We ran GGA-PBEsol on a 3-atom Ir cluster on bare TiN(111), ending in Ti (lowest form found, unreacted with the surface) (remark: the same calculation in r2SCAN+rVV10 missed its lab check; includes a change of the slab's own moment; the program warned about an electronic state; the slab's magnetism may be an artefact) and found that its cluster binding energy per atom vs. separated adatoms on the surface (positive = bound) is 0.04 eV and its detachment energy of one atom to an isolated adatom is 0.18 eV.
When Mo_3 cluster on Si(110):H with each top-layer Si atom bonded to one H (lowest form found, including any reaction with the surface) is calculated with rev-vdW-DF2 (remark: the same calculation in r2SCAN+rVV10 missed its lab check; it reacts with the surface, and a lower structure may well be missing), the cluster binding energy per atom vs. separated adatoms on the surface (positive = bound) is 0.87 eV, the formation energy per atom relative to the bulk metal is 2.19 eV and the binding energy per atom relative to free atoms (positive = bound) is 4.57 eV.